DFT results

compound & space group & system & method & H adsorption energy from a machine-learned potential (geometry optimized with that potential, not DFT) [eV] & MLIP adsorption energy of CH$_3$ at the MLIP-relaxed geometry, without DFT relaxation [eV] & MLIP adsorption energy of H relative to that of CH$_3$ (MLIP-relaxed structure, no DFT relaxation) [eV] \\
\hline
Mo1 Pt2(110) slab & Immm & slab: large & learned potential, on a structure that it relaxed and DFT didn't & -0.55 & 0.28 & -0.84 \\